Relaxed structures from a DFT study of these cases, among others:
- the reaction O(surface) + 2 HCl(g) → 2 Cl(surface) + H2O(g) on initially bare monoclinic WO3(001), after replacing 0.9 O per nm² by 2 Cl each
- the reaction O(surface) + Cl2(g) → 2 Cl(surface) + 1/2 O2(g) on initially bare monoclinic WO3(001), after replacing 0.9 O per nm² by 2 Cl each
- the removal of one surface atom as WO2Cl2(g) on initially bare monoclinic WO3(001), after replacing 0.9 O per nm² by 2 Cl each
- the reaction O(surface) + 2 HCl(g) → 2 Cl(surface) + H2O(g) on initially bare monoclinic WO3(001), after replacing 1.8 O per nm² by 2 Cl each
- the reaction O(surface) + Cl2(g) → 2 Cl(surface) + 1/2 O2(g) on initially bare monoclinic WO3(001), after replacing 1.8 O per nm² by 2 Cl each
- the removal of one surface atom as WO2Cl2(g) on initially bare monoclinic WO3(001), after replacing 1.8 O per nm² by 2 Cl each
- the reaction O(surface) + 2 HCl(g) → 2 Cl(surface) + H2O(g) on initially bare monoclinic WO3(001), after replacing 2.8 O per nm² by 2 Cl each
- the reaction O(surface) + Cl2(g) → 2 Cl(surface) + 1/2 O2(g) on initially bare monoclinic WO3(001), after replacing 2.8 O per nm² by 2 Cl each

They can include metastable forms and reference structures, such as a clean host or a free molecule. Learned potentials proposed many of the starting structures, and made any amorphous part.

The surface at one coverage (Cl2O95W32), relaxed in r2SCAN+rVV10 with the first 64 atoms held:
129
Lattice="10.4162 0 0 -0.0416 10.4161 0 0 0 35" pbc="T T F"
O 4.424 1.112 2
O 9.318 1.441 2.007
O 9.612 6.32 2
O 4.089 6.649 2.007
W 4.149 1.048 3.661
W 9.277 1.123 3.662
O 8.126 4.812 3.746
O 2.88 4.854 3.699
W 4.048 6.331 3.662
W 9.336 6.256 3.661
O 2.897 10.02 3.746
O 8.067 10.062 3.699
O 2.665 2.281 3.782
O 5.561 5.127 3.781
O 7.852 7.489 3.782
O 0.332 10.335 3.781
O 7.856 2.3 4.171
O 0.109 2.528 4.24
O 5.28 2.561 4.194
O 0.368 5.108 4.168
O 2.628 7.508 4.171
O 5.297 7.737 4.24
O 0.051 7.769 4.194
O 5.555 10.316 4.168
W 1.564 3.659 4.407
W 6.673 3.763 4.408
W 6.751 8.867 4.407
W 1.444 8.971 4.408
O 9.296 0.739 5.964
O 3.805 1.02 5.976
O 4.067 5.947 5.964
O 8.992 6.228 5.976
O 1.916 3.687 6.095
O 6.723 4.072 6.104
O 7.103 8.895 6.095
O 1.494 9.28 6.104
W 4.215 0.994 7.665
W 9.344 1.102 7.664
O 0.459 2.131 7.727
O 5.624 2.179 7.667
O 8.207 2.538 7.728
O 0.05 4.708 7.725
W 9.402 6.202 7.665
W 4.115 6.31 7.664
O 5.646 7.339 7.727
O 0.395 7.387 7.667
O 2.979 7.746 7.728
O 5.237 9.916 7.725
O 3.039 2.491 8.233
O 5.211 4.751 8.222
O 2.626 5.152 8.223
O 8.226 7.699 8.233
O -0.018 9.959 8.222
O 7.813 10.36 8.223
W 1.601 3.622 8.293
W 6.707 3.693 8.293
O 7.883 5.107 8.284
W 6.788 8.83 8.293
W 1.478 8.902 8.293
O 2.654 10.315 8.284
O 4.554 1.029 9.857
O 9.432 1.367 9.868
O 9.741 6.237 9.857
O 4.203 6.575 9.868
O 6.742 3.235 9.97
O 1.21 3.579 9.986
O 1.514 8.459 9.984
O 6.391 8.784 9.986
W 9.468 0.911 11.548
O 3.083 4.71 11.546
W 4.262 6.105 11.543
W 9.338 6.162 11.545
O 8.277 9.909 11.536
W 4.17 0.969 11.58
O 8.345 4.635 11.558
O 5.77 5.085 11.565
O 7.906 7.31 11.598
O 3.104 9.866 11.614
O 0.534 10.302 11.612
O 2.743 2.123 11.66
O 7.975 2.072 12.135
O 5.312 2.499 12.131
O 0.51 5.14 12.071
O 2.731 7.287 12.106
O 0.06 7.713 12.095
W 1.589 8.696 12.119
O 5.714 10.324 12.089
O 0.133 2.452 12.16
W 6.834 3.504 12.164
W 1.542 3.615 12.169
O 5.319 7.644 12.188
W 6.743 8.805 12.162
O 9.488 0.568 13.721
O 4.26 5.708 13.697
O 9.057 6.081 13.708
O 3.977 0.878 13.781
O 6.906 3.987 13.833
O 7.213 8.778 13.834
O 1.89 3.641 13.866
O 1.618 9.062 13.862
W 9.429 0.946 15.408
O 5.802 2.15 15.4
W 4.245 6.098 15.381
W 9.447 6.182 15.392
O 0.53 7.23 15.441
W 4.367 1.053 15.513
O 8.367 2.408 15.506
O 3.155 7.573 15.475
O 5.452 9.873 15.539
O 5.742 7.2 15.638
O 0.512 1.988 15.779
O 0.159 4.687 15.759
O 3.135 2.421 15.851
W 1.653 8.82 15.889
O 2.795 10.164 15.927
O 8.398 7.568 16.013
O 0.164 9.831 15.995
W 6.888 3.62 16.134
O 5.369 4.699 16.099
O 2.824 5.062 16.057
W 6.807 8.75 16.117
O 8.064 10.248 16.093
W 1.642 3.553 16.179
O 8.092 5.026 16.151
O 6.922 3.145 17.75
O 6.538 8.704 17.778
Cl 4.552 0.897 17.89
O 1.515 3.476 17.857
Cl 1.75 8.223 18.066

The surface at one coverage (Cl2O95W32), relaxed in r2SCAN+rVV10 with the first 64 atoms held:
129
Lattice="10.4162 0 0 -0.0416 10.4161 0 0 0 35" pbc="T T F"
O 4.424 1.112 2
O 9.318 1.441 2.007
O 9.612 6.32 2
O 4.089 6.649 2.007
W 4.149 1.048 3.661
W 9.277 1.123 3.662
O 8.126 4.812 3.746
O 2.88 4.854 3.699
W 4.048 6.331 3.662
W 9.336 6.256 3.661
O 2.897 10.02 3.746
O 8.067 10.062 3.699
O 2.665 2.281 3.782
O 5.561 5.127 3.781
O 7.852 7.489 3.782
O 0.332 10.335 3.781
O 7.856 2.3 4.171
O 0.109 2.528 4.24
O 5.28 2.561 4.194
O 0.368 5.108 4.168
O 2.628 7.508 4.171
O 5.297 7.737 4.24
O 0.051 7.769 4.194
O 5.555 10.316 4.168
W 1.564 3.659 4.407
W 6.673 3.763 4.408
W 6.751 8.867 4.407
W 1.444 8.971 4.408
O 9.296 0.739 5.964
O 3.805 1.02 5.976
O 4.067 5.947 5.964
O 8.992 6.228 5.976
O 1.916 3.687 6.095
O 6.723 4.072 6.104
O 7.103 8.895 6.095
O 1.494 9.28 6.104
W 4.215 0.994 7.665
W 9.344 1.102 7.664
O 0.459 2.131 7.727
O 5.624 2.179 7.667
O 8.207 2.538 7.728
O 0.05 4.708 7.725
W 9.402 6.202 7.665
W 4.115 6.31 7.664
O 5.646 7.339 7.727
O 0.395 7.387 7.667
O 2.979 7.746 7.728
O 5.237 9.916 7.725
O 3.039 2.491 8.233
O 5.211 4.751 8.222
O 2.626 5.152 8.223
O 8.226 7.699 8.233
O -0.018 9.959 8.222
O 7.813 10.36 8.223
W 1.601 3.622 8.293
W 6.707 3.693 8.293
O 7.883 5.107 8.284
W 6.788 8.83 8.293
W 1.478 8.902 8.293
O 2.654 10.315 8.284
O 4.554 1.029 9.857
O 9.432 1.367 9.868
O 9.741 6.237 9.857
O 4.203 6.575 9.868
O 6.743 3.251 9.984
O 1.204 3.576 9.986
O 1.513 8.443 9.97
O 6.397 8.787 9.986
W 9.491 0.897 11.543
W 4.15 0.955 11.545
O 3.09 4.701 11.536
W 4.239 6.119 11.548
O 8.27 9.918 11.546
O 2.719 2.102 11.598
O 8.332 4.659 11.614
O 5.763 5.094 11.613
W 9.357 6.178 11.58
O 3.116 9.844 11.559
O 0.541 10.293 11.565
O 7.93 7.332 11.659
O 7.96 2.08 12.106
O 5.289 2.505 12.095
W 6.818 3.488 12.12
O 0.526 5.117 12.089
O 2.746 7.28 12.135
O 0.082 7.708 12.132
O 5.697 10.349 12.072
O 0.132 2.436 12.189
W 1.555 3.597 12.162
O 5.32 7.66 12.16
W 1.605 8.712 12.165
W 6.729 8.823 12.17
O 9.489 0.502 13.697
O 3.87 0.873 13.708
O 4.259 5.777 13.721
O 2.026 3.571 13.834
O 9.163 6.088 13.781
O 1.677 9.194 13.834
O 6.847 3.853 13.863
O 7.078 8.85 13.866
W 9.476 0.891 15.382
W 4.259 0.972 15.393
O 5.757 2.022 15.444
W 4.203 6.154 15.409
O 0.571 7.358 15.401
O 8.381 2.364 15.479
O 0.264 4.664 15.539
W 9.553 6.259 15.514
O 3.135 7.613 15.511
O 0.553 1.994 15.636
O 5.699 7.196 15.776
O 5.345 9.893 15.756
W 6.883 3.611 15.891
O 8.023 4.956 15.928
O 8.321 7.629 15.852
O 3.208 2.358 16.014
O 5.391 4.622 15.994
W 1.622 3.545 16.118
O 2.876 5.039 16.096
W 1.659 8.826 16.136
O 0.139 9.907 16.097
O 8.011 10.271 16.059
W 6.831 8.764 16.179
O 2.862 10.232 16.152
O 1.349 3.495 17.779
O 1.689 8.354 17.752
Cl 9.737 6.104 17.891
O 6.7 8.684 17.857
Cl 6.977 3.018 18.07

The surface at one coverage (Cl4O94W32), relaxed in r2SCAN+rVV10 with the first 64 atoms held:
130
Lattice="10.4162 0 0 -0.0416 10.4161 0 0 0 35" pbc="T T F"
O 4.424 1.112 2
O 9.318 1.441 2.007
O 9.612 6.32 2
O 4.089 6.649 2.007
W 4.149 1.048 3.661
W 9.277 1.123 3.662
O 8.126 4.812 3.746
O 2.88 4.854 3.699
W 4.048 6.331 3.662
W 9.336 6.256 3.661
O 2.897 10.02 3.746
O 8.067 10.062 3.699
O 2.665 2.281 3.782
O 5.561 5.127 3.781
O 7.852 7.489 3.782
O 0.332 10.335 3.781
O 7.856 2.3 4.171
O 0.109 2.528 4.24
O 5.28 2.561 4.194
O 0.368 5.108 4.168
O 2.628 7.508 4.171
O 5.297 7.737 4.24
O 0.051 7.769 4.194
O 5.555 10.316 4.168
W 1.564 3.659 4.407
W 6.673 3.763 4.408
W 6.751 8.867 4.407
W 1.444 8.971 4.408
O 9.296 0.739 5.964
O 3.805 1.02 5.976
O 4.067 5.947 5.964
O 8.992 6.228 5.976
O 1.916 3.687 6.095
O 6.723 4.072 6.104
O 7.103 8.895 6.095
O 1.494 9.28 6.104
W 4.215 0.994 7.665
W 9.344 1.102 7.664
O 0.459 2.131 7.727
O 5.624 2.179 7.667
O 8.207 2.538 7.728
O 0.05 4.708 7.725
W 9.402 6.202 7.665
W 4.115 6.31 7.664
O 5.646 7.339 7.727
O 0.395 7.387 7.667
O 2.979 7.746 7.728
O 5.237 9.916 7.725
O 3.039 2.491 8.233
O 5.211 4.751 8.222
O 2.626 5.152 8.223
O 8.226 7.699 8.233
O -0.018 9.959 8.222
O 7.813 10.36 8.223
W 1.601 3.622 8.293
W 6.707 3.693 8.293
O 7.883 5.107 8.284
W 6.788 8.83 8.293
W 1.478 8.902 8.293
O 2.654 10.315 8.284
O 4.554 1.029 9.857
O 9.432 1.367 9.868
O 9.741 6.237 9.857
O 4.203 6.575 9.868
O 6.738 3.235 9.968
O 1.201 3.576 9.982
O 1.507 8.453 9.979
O 6.393 8.794 9.992
O 3.091 4.683 11.495
W 4.247 6.092 11.537
W 9.328 6.168 11.541
W 9.475 0.917 11.576
W 4.15 0.976 11.576
O 8.339 4.643 11.554
O 5.769 5.092 11.559
O 7.891 7.316 11.576
O 3.114 9.855 11.595
O 8.282 9.91 11.565
O 0.541 10.31 11.618
O 2.726 2.112 11.66
O 0.512 5.16 12.049
O 7.971 2.086 12.128
O 5.301 2.501 12.119
O 2.711 7.26 12.064
O 0.045 7.726 12.09
W 1.589 8.689 12.1
W 6.723 8.806 12.113
O 5.723 10.325 12.077
O 0.141 2.472 12.176
W 6.823 3.506 12.158
W 1.54 3.64 12.157
O 5.301 7.663 12.15
O 4.226 5.735 13.669
O 9.051 6.086 13.682
O 9.492 0.64 13.767
O 3.997 0.874 13.765
O 1.946 3.748 13.837
O 6.874 4 13.822
O 7.148 8.72 13.832
O 1.675 9.031 13.831
O 5.833 2.101 15.413
W 4.287 6.144 15.354
W 9.43 6.214 15.368
O 0.553 7.207 15.422
W 4.307 1.125 15.506
W 9.543 1.115 15.488
O 0.655 2.094 15.498
O 8.394 2.513 15.467
O 5.794 7.172 15.542
O 3.192 7.601 15.504
O 5.345 9.795 15.554
O 3.195 2.522 15.796
O 0.129 4.701 15.769
O 0.136 9.795 15.842
O 7.922 10.257 15.818
O 8.417 7.625 15.925
W 1.635 8.84 15.863
W 6.836 8.858 15.864
O 2.739 10.226 15.895
W 6.888 3.636 16.112
W 1.661 3.679 16.143
O 5.334 4.682 16.059
O 2.824 5.138 16.117
O 8.055 5.082 16.13
O 6.916 3.179 17.732
O 1.493 3.428 17.8
Cl 4.516 0.887 17.86
Cl 9.51 1.062 17.86
Cl 1.673 8.312 18.057
Cl 6.608 8.672 18.091

The surface at one coverage (Cl4O94W32), relaxed in r2SCAN+rVV10 with the first 64 atoms held:
130
Lattice="10.4162 0 0 -0.0416 10.4161 0 0 0 35" pbc="T T F"
O 4.424 1.112 2
O 9.318 1.441 2.007
O 9.612 6.32 2
O 4.089 6.649 2.007
W 4.149 1.048 3.661
W 9.277 1.123 3.662
O 8.126 4.812 3.746
O 2.88 4.854 3.699
W 4.048 6.331 3.662
W 9.336 6.256 3.661
O 2.897 10.02 3.746
O 8.067 10.062 3.699
O 2.665 2.281 3.782
O 5.561 5.127 3.781
O 7.852 7.489 3.782
O 0.332 10.335 3.781
O 7.856 2.3 4.171
O 0.109 2.528 4.24
O 5.28 2.561 4.194
O 0.368 5.108 4.168
O 2.628 7.508 4.171
O 5.297 7.737 4.24
O 0.051 7.769 4.194
O 5.555 10.316 4.168
W 1.564 3.659 4.407
W 6.673 3.763 4.408
W 6.751 8.867 4.407
W 1.444 8.971 4.408
O 9.296 0.739 5.964
O 3.805 1.02 5.976
O 4.067 5.947 5.964
O 8.992 6.228 5.976
O 1.916 3.687 6.095
O 6.723 4.072 6.104
O 7.103 8.895 6.095
O 1.494 9.28 6.104
W 4.215 0.994 7.665
W 9.344 1.102 7.664
O 0.459 2.131 7.727
O 5.624 2.179 7.667
O 8.207 2.538 7.728
O 0.05 4.708 7.725
W 9.402 6.202 7.665
W 4.115 6.31 7.664
O 5.646 7.339 7.727
O 0.395 7.387 7.667
O 2.979 7.746 7.728
O 5.237 9.916 7.725
O 3.039 2.491 8.233
O 5.211 4.751 8.222
O 2.626 5.152 8.223
O 8.226 7.699 8.233
O -0.018 9.959 8.222
O 7.813 10.36 8.223
W 1.601 3.622 8.293
W 6.707 3.693 8.293
O 7.883 5.107 8.284
W 6.788 8.83 8.293
W 1.478 8.902 8.293
O 2.654 10.315 8.284
O 4.554 1.029 9.857
O 9.432 1.367 9.868
O 9.741 6.237 9.857
O 4.203 6.575 9.868
O 6.736 3.255 9.98
O 1.185 3.586 9.98
O 1.495 8.456 9.972
O 6.387 8.797 9.991
W 4.114 0.972 11.537
O 3.091 4.668 11.473
W 4.213 6.098 11.538
O 3.11 9.837 11.544
W 9.47 0.915 11.575
O 2.681 2.089 11.562
O 8.329 4.673 11.633
O 5.763 5.101 11.595
W 9.342 6.194 11.577
O 7.911 7.342 11.61
O 8.259 9.925 11.555
O 0.524 10.305 11.65
O 7.933 2.099 12.071
O 5.261 2.508 12.076
W 6.788 3.501 12.113
W 1.539 3.619 12.147
O 0.53 5.143 12.096
O 2.718 7.246 12.064
O 0.067 7.722 12.137
O 5.303 7.663 12.142
W 6.697 8.825 12.106
O 5.683 10.343 12.078
O 0.119 2.471 12.184
W 1.605 8.705 12.157
O 3.833 0.908 13.681
O 4.196 5.746 13.668
O 9.4 0.672 13.753
O 2.076 3.599 13.799
O 9.133 6.136 13.768
O 7.082 8.8 13.83
O 1.8 9.089 13.836
O 6.796 3.851 13.852
W 4.277 0.9 15.357
W 4.334 6.042 15.369
O 0.635 7.235 15.424
W 9.683 0.857 15.507
O 0.663 2.003 15.456
O 5.712 2.024 15.474
O 8.367 2.44 15.548
O 0.207 4.557 15.457
W 9.653 6.094 15.476
O 5.753 7.194 15.496
O 5.295 9.83 15.546
O 3.235 7.577 15.739
O 8.366 7.668 15.825
O 0.177 9.751 15.791
W 6.995 3.531 15.872
O 7.944 5.03 15.889
W 6.963 8.749 15.873
O 7.894 10.267 15.86
O 5.318 4.625 15.965
O 2.793 5.09 16.046
O 3.23 2.365 16.059
W 1.77 3.528 16.1
W 1.79 8.703 16.125
O 2.829 10.257 16.154
O 1.359 3.472 17.731
Cl 9.653 6.133 17.848
O 1.584 8.419 17.772
Cl 9.519 1.133 17.86
Cl 6.868 3.161 18.083
Cl 6.534 8.631 18.085

The surface at one coverage (Cl6O93W32), relaxed in r2SCAN+rVV10 with the first 64 atoms held:
131
Lattice="10.4162 0 0 -0.0416 10.4161 0 0 0 35" pbc="T T F"
O 4.424 1.112 2
O 9.318 1.441 2.007
O 9.612 6.32 2
O 4.089 6.649 2.007
W 4.149 1.048 3.661
W 9.277 1.123 3.662
O 8.126 4.812 3.746
O 2.88 4.854 3.699
W 4.048 6.331 3.662
W 9.336 6.256 3.661
O 2.897 10.02 3.746
O 8.067 10.062 3.699
O 2.665 2.281 3.782
O 5.561 5.127 3.781
O 7.852 7.489 3.782
O 0.332 10.335 3.781
O 7.856 2.3 4.171
O 0.109 2.528 4.24
O 5.28 2.561 4.194
O 0.368 5.108 4.168
O 2.628 7.508 4.171
O 5.297 7.737 4.24
O 0.051 7.769 4.194
O 5.555 10.316 4.168
W 1.564 3.659 4.407
W 6.673 3.763 4.408
W 6.751 8.867 4.407
W 1.444 8.971 4.408
O 9.296 0.739 5.964
O 3.805 1.02 5.976
O 4.067 5.947 5.964
O 8.992 6.228 5.976
O 1.916 3.687 6.095
O 6.723 4.072 6.104
O 7.103 8.895 6.095
O 1.494 9.28 6.104
W 4.215 0.994 7.665
W 9.344 1.102 7.664
O 0.459 2.131 7.727
O 5.624 2.179 7.667
O 8.207 2.538 7.728
O 0.05 4.708 7.725
W 9.402 6.202 7.665
W 4.115 6.31 7.664
O 5.646 7.339 7.727
O 0.395 7.387 7.667
O 2.979 7.746 7.728
O 5.237 9.916 7.725
O 3.039 2.491 8.233
O 5.211 4.751 8.222
O 2.626 5.152 8.223
O 8.226 7.699 8.233
O -0.018 9.959 8.222
O 7.813 10.36 8.223
W 1.601 3.622 8.293
W 6.707 3.693 8.293
O 7.883 5.107 8.284
W 6.788 8.83 8.293
W 1.478 8.902 8.293
O 2.654 10.315 8.284
O 4.554 1.029 9.857
O 9.432 1.367 9.868
O 9.741 6.237 9.857
O 4.203 6.575 9.868
O 6.748 3.233 9.974
O 1.208 3.581 9.989
O 1.524 8.447 9.974
O 6.383 8.781 9.98
W 9.486 0.875 11.533
O 8.303 9.877 11.469
W 4.155 0.966 11.571
O 2.711 2.1 11.6
O 8.365 4.622 11.578
O 3.11 4.692 11.555
O 5.791 5.105 11.576
W 4.27 6.105 11.571
W 9.332 6.176 11.571
O 7.896 7.293 11.614
O 3.125 9.847 11.597
O 0.564 10.314 11.553
O 5.734 10.361 12.045
O 7.941 2.037 12.083
O 0.107 2.47 12.124
O 5.286 2.53 12.071
W 6.837 3.474 12.085
W 1.53 3.603 12.103
O 0.553 5.138 12.05
O 2.722 7.283 12.107
O 0.058 7.733 12.06
W 1.596 8.694 12.107
W 6.739 8.833 12.132
O 5.324 7.679 12.182
O 9.49 0.562 13.651
O 3.999 0.903 13.732
O 4.256 5.841 13.736
O 9.217 6.105 13.726
O 1.917 3.533 13.82
O 6.895 3.892 13.798
O 7.247 8.908 13.787
O 1.591 9.129 13.823
W 9.474 1.013 15.328
O 5.892 2.035 15.382
O 8.442 2.485 15.386
O 0.682 7.237 15.415
O 5.897 7.249 15.428
O 3.208 7.755 15.426
W 4.492 0.884 15.453
O 0.176 4.539 15.494
W 9.655 6.124 15.465
W 4.334 6.346 15.453
O 5.441 9.787 15.489
O 0.595 1.937 15.649
O 3.248 2.47 15.783
W 6.862 3.698 15.831
O 5.334 4.582 15.829
O 2.724 5.092 15.813
O 7.954 5.096 15.841
O 8.508 7.699 15.8
W 1.839 3.558 15.88
W 1.632 8.902 15.876
O 0.091 9.828 15.949
O 2.736 10.291 15.856
W 7.057 8.757 16.056
O 8.038 10.391 16.1
O 6.725 8.572 17.699
Cl 4.491 0.926 17.836
Cl 4.342 6.314 17.823
Cl 9.701 6.066 17.854
Cl 7.024 3.177 18.006
Cl 1.786 8.402 18.042
Cl 1.521 3.474 18.099

The surface at one coverage (Cl8O92W32), relaxed in r2SCAN+rVV10 with the first 64 atoms held:
132
Lattice="10.4162 0 0 -0.0416 10.4161 0 0 0 35" pbc="T T F"
O 4.424 1.112 2
O 9.318 1.441 2.007
O 9.612 6.32 2
O 4.089 6.649 2.007
W 4.149 1.048 3.661
W 9.277 1.123 3.662
O 8.126 4.812 3.746
O 2.88 4.854 3.699
W 4.048 6.331 3.662
W 9.336 6.256 3.661
O 2.897 10.02 3.746
O 8.067 10.062 3.699
O 2.665 2.281 3.782
O 5.561 5.127 3.781
O 7.852 7.489 3.782
O 0.332 10.335 3.781
O 7.856 2.3 4.171
O 0.109 2.528 4.24
O 5.28 2.561 4.194
O 0.368 5.108 4.168
O 2.628 7.508 4.171
O 5.297 7.737 4.24
O 0.051 7.769 4.194
O 5.555 10.316 4.168
W 1.564 3.659 4.407
W 6.673 3.763 4.408
W 6.751 8.867 4.407
W 1.444 8.971 4.408
O 9.296 0.739 5.964
O 3.805 1.02 5.976
O 4.067 5.947 5.964
O 8.992 6.228 5.976
O 1.916 3.687 6.095
O 6.723 4.072 6.104
O 7.103 8.895 6.095
O 1.494 9.28 6.104
W 4.215 0.994 7.665
W 9.344 1.102 7.664
O 0.459 2.131 7.727
O 5.624 2.179 7.667
O 8.207 2.538 7.728
O 0.05 4.708 7.725
W 9.402 6.202 7.665
W 4.115 6.31 7.664
O 5.646 7.339 7.727
O 0.395 7.387 7.667
O 2.979 7.746 7.728
O 5.237 9.916 7.725
O 3.039 2.491 8.233
O 5.211 4.751 8.222
O 2.626 5.152 8.223
O 8.226 7.699 8.233
O -0.018 9.959 8.222
O 7.813 10.36 8.223
W 1.601 3.622 8.293
W 6.707 3.693 8.293
O 7.883 5.107 8.284
W 6.788 8.83 8.293
W 1.478 8.902 8.293
O 2.654 10.315 8.284
O 4.554 1.029 9.857
O 9.432 1.367 9.868
O 9.741 6.237 9.857
O 4.203 6.575 9.868
O 6.746 3.237 9.972
O 1.191 3.592 9.984
O 1.517 8.445 9.972
O 6.378 8.8 9.984
O 3.112 4.673 11.504
O 8.3 9.881 11.504
W 9.484 0.884 11.563
W 4.126 0.987 11.566
O 2.684 2.091 11.567
O 8.361 4.634 11.586
O 5.79 5.115 11.569
W 4.255 6.092 11.563
W 9.314 6.195 11.566
O 7.871 7.299 11.567
O 3.132 9.842 11.586
O 0.561 10.323 11.569
O 7.926 2.049 12.068
O 0.106 2.494 12.13
O 5.269 2.541 12.053
W 6.826 3.481 12.08
W 1.518 3.631 12.082
O 0.547 5.16 12.057
O 2.697 7.257 12.068
O 0.04 7.749 12.053
O 5.293 7.702 12.13
W 1.597 8.689 12.08
W 6.706 8.839 12.082
O 5.734 10.368 12.057
O 9.475 0.664 13.703
O 3.991 0.941 13.713
O 4.247 5.872 13.703
O 9.178 6.149 13.713
O 1.997 3.589 13.776
O 6.873 3.897 13.79
O 7.184 8.797 13.776
O 1.644 9.105 13.79
W 4.498 0.881 15.433
W 9.53 1.134 15.435
O 0.708 2.009 15.448
O 5.918 2.009 15.391
O 8.452 2.571 15.422
O 0.176 4.533 15.428
W 9.685 6.089 15.433
W 4.301 6.342 15.435
O 0.69 7.217 15.391
O 5.895 7.217 15.448
O 3.223 7.779 15.422
O 5.364 9.741 15.428
O 3.324 2.529 15.774
W 1.889 3.556 15.829
W 6.85 3.72 15.83
O 5.302 4.582 15.785
O 2.699 5.145 15.77
O 7.933 5.13 15.823
O 8.511 7.737 15.774
W 7.076 8.764 15.829
W 1.621 8.928 15.83
O 0.073 9.79 15.785
O 2.704 10.338 15.823
O 7.886 10.353 15.77
Cl 4.478 0.908 17.811
Cl 9.529 1.081 17.815
Cl 9.665 6.116 17.811
Cl 4.301 6.289 17.815
Cl 6.941 3.269 18.015
Cl 1.508 3.465 18.028
Cl 1.712 8.477 18.015
Cl 6.695 8.674 18.028

The surface at one coverage (Cl12O90W32), relaxed in r2SCAN+rVV10 with the first 64 atoms held:
134
Lattice="10.4162 0 0 -0.0416 10.4161 0 0 0 35" pbc="T T F"
O 4.424 1.112 2
O 9.318 1.441 2.007
O 9.612 6.32 2
O 4.089 6.649 2.007
W 4.149 1.048 3.661
W 9.277 1.123 3.662
O 8.126 4.812 3.746
O 2.88 4.854 3.699
W 4.048 6.331 3.662
W 9.336 6.256 3.661
O 2.897 10.02 3.746
O 8.067 10.062 3.699
O 2.665 2.281 3.782
O 5.561 5.127 3.781
O 7.852 7.489 3.782
O 0.332 10.335 3.781
O 7.856 2.3 4.171
O 0.109 2.528 4.24
O 5.28 2.561 4.194
O 0.368 5.108 4.168
O 2.628 7.508 4.171
O 5.297 7.737 4.24
O 0.051 7.769 4.194
O 5.555 10.316 4.168
W 1.564 3.659 4.407
W 6.673 3.763 4.408
W 6.751 8.867 4.407
W 1.444 8.971 4.408
O 9.296 0.739 5.964
O 3.805 1.02 5.976
O 4.067 5.947 5.964
O 8.992 6.228 5.976
O 1.916 3.687 6.095
O 6.723 4.072 6.104
O 7.103 8.895 6.095
O 1.494 9.28 6.104
W 4.215 0.994 7.665
W 9.344 1.102 7.664
O 0.459 2.131 7.727
O 5.624 2.179 7.667
O 8.207 2.538 7.728
O 0.05 4.708 7.725
W 9.402 6.202 7.665
W 4.115 6.31 7.664
O 5.646 7.339 7.727
O 0.395 7.387 7.667
O 2.979 7.746 7.728
O 5.237 9.916 7.725
O 3.039 2.491 8.233
O 5.211 4.751 8.222
O 2.626 5.152 8.223
O 8.226 7.699 8.233
O -0.018 9.959 8.222
O 7.813 10.36 8.223
W 1.601 3.622 8.293
W 6.707 3.693 8.293
O 7.883 5.107 8.284
W 6.788 8.83 8.293
W 1.478 8.902 8.293
O 2.654 10.315 8.284
O 4.554 1.029 9.857
O 9.432 1.367 9.868
O 9.741 6.237 9.857
O 4.203 6.575 9.868
O 6.757 3.244 9.957
O 1.196 3.555 9.988
O 1.529 8.451 9.984
O 6.37 8.743 9.987
O 8.256 9.861 11.428
O 3.096 4.644 11.457
O 5.733 5.153 11.502
W 4.432 1.003 11.612
W 9.238 0.986 11.597
O 2.723 2.018 11.629
W 4.067 6.164 11.564
W 9.596 6.161 11.594
O 7.903 7.221 11.624
O 0.52 10.32 11.576
O 8.413 4.661 11.669
O 3.153 9.857 11.674
O 0.596 5.1 12.027
W 6.819 8.61 12.045
W 1.597 8.944 12.002
O 5.772 10.297 12.025
O 7.885 2.092 12.086
O 0.113 2.455 12.149
O 5.311 2.545 12.06
W 1.627 3.407 12.056
W 6.815 3.809 12.146
O 2.674 7.273 12.06
O 0.063 7.727 12.06
O 5.294 7.667 12.188
O 9.504 0.499 13.614
O 4.052 0.962 13.743
O 4.265 5.703 13.688
O 2.02 3.584 13.77
O 6.726 4.245 13.775
O 7.277 8.748 13.757
O 1.572 9.131 13.803
O 9.178 6.106 13.85
O 8.728 2.784 14.721
W 9.461 1.355 15.237
W 4.334 6.351 15.335
O 5.942 7.191 15.292
O 0.762 1.995 15.378
O 3.308 7.76 15.404
O 5.408 9.761 15.369
W 4.429 0.813 15.479
O 0.245 4.592 15.538
W 9.656 6.068 15.527
O 0.702 7.249 15.457
Cl 6.139 2.259 15.663
W 1.519 8.948 15.719
O 7.93 10.356 15.69
O 3.352 2.506 15.772
W 1.921 3.526 15.804
O 2.755 5.123 15.772
W 7.121 8.784 15.751
O 2.701 10.328 15.787
O 8.562 7.744 15.922
O 0.073 9.836 15.983
Cl 7.98 5.044 16.674
Cl 4.901 5.461 17.394
Cl 9.087 1.666 17.544
O 10.287 6.404 17.724
Cl 4.355 0.776 17.869
Cl 6.414 8.649 17.89
Cl 1.508 3.248 17.987
Cl 2.056 8.497 17.995
Cl 9.399 8.929 18.877
W 0.177 7.053 19.322
Cl 2.033 5.808 19.721
Cl 9.079 5.862 20.419
Cl 0.933 8.314 21.163
